hydroxylated α-cristobalite SiO2(101) with 4.9 single silanols per nm², reaction O-AlMe2* + N2H4 → O-AlMe(NHNH2)* + CH4 (co-reactant's ligand exchange; following O-H* + AlMe3 → O-AlMe2* + CH4; the grafted Al is bonded to one O and one OH of the surface), 1.63 nm² surface cell; r²SCAN+rVV10; d(Al–N) at the TS (bond formed) 1.98 Å; d(H–O) at the TS (bond formed) 1.62 Å; d(H–C) at the TS (bond formed) 1.28 Å; R(N-H) in the transition-state geometry, bond broken 1.06 Å; R(O-H) in the transition-state geometry, bond broken 1.38 Å; R(Al-C) in the transition-state geometry, bond broken 2.10 Å